hybrid DFT (HSE06) gives orthorhombic CaMg2CdTe3Se [Immm] a mean electron mass of 0.23 m_e.
r2SCAN+rVV10 gives MnPdO4 [C2/m] (remark: not the ground state; doubtful) a mean electron mass of 0.95 m_e.
TASK predicts that monoclinic NaCu3Hg2Ge2S8 [C2] has a mean electron mass of 0.19 m_e.
r2SCAN+D4 gives CdZn2SSe2 [I-4m2] a mean electron mass of 0.14 m_e.
DFT-PBEsol gives La3LuAl4O12 [Im-3m] a mean electron mass of 0.52 m_e.
TASK gives Li6TaNbO8 [Pm] (remark: doubtful) a mean electron mass of 5.83 m_e.
DFT (r2SCAN) predicts that rhombohedral ordered K0.5Li0.5NbO3 [R3] (remark: doubtful) has a mean electron mass of 2.19 m_e.
DFT (r2SCAN) predicts that monoclinic Rb2In2As2O [C2/m] has a mean electron mass of 0.17 m_e.
hybrid DFT (HSE06) predicts that alpha-BaHfP2O8 has a mean electron mass of 0.95 m_e.
DFT-PBEsol predicts that tetragonal Rb2NiBr5 [I4mm] has a mean electron mass of 1.32 m_e.
DFT (LDA) gives orthorhombic mercury sulfide [Pnma] a mean electron mass of 0.32 m_e. Experimentally, HgS (β, F-43m) has an electron mass of 0.028 m_e.
DFT-PBEsol gives tetragonal Zn5In2Te8 [I-4m2] a mean electron mass of 0.11 m_e.
EV93 gives a 2D sheet of monoclinic ordered Sn0.5Ge0.5SSe [P2_1/m] (1L) (remark: doubtful) a mean electron mass of 0.40 m_e.
HSE06+D3 predicts that a 2D sheet of orthorhombic silicon monoselenide [Cmc2_1] (2 monolayers) (remark: doubtful) has a mean electron mass of 0.21 m_e.
hybrid DFT (HSE06) predicts that rhombohedral KIrSe2 [R-3m] has a mean electron mass of 0.33 m_e.
optB88-vdW predicts that triclinic RbSeS2 [P1] has a mean electron mass of 0.86 m_e.